Computed values

formula & space group & system & functional & result \\
\hline
YZnPb & P6₃/mmc, hexagonal & -1.5% biaxial strain in the (11-20) plane & r2SCAN meta-GGA & lattice constant a 4.488 Å; lattice constant c 16.04 Å; density 8.473 g/cm³; mean distance to the nearest neighbour 2.823 Å; shortest distance from Zn to its first shell of neighbours 2.706 Å; longest distance from Zn to its first shell of neighbours 2.947 Å \\
Ca₂BiTaO₆ & Amm2, orthorhombic & - & r2SCAN meta-GGA & lattice constant a 7.444 Å; lattice constant b 5.979 Å; lattice constant c 9.508 Å; density 4.442 g/cm³; mean distance to the nearest neighbour 2.008 Å; shortest distance from Bi to another atom 2.059 Å \\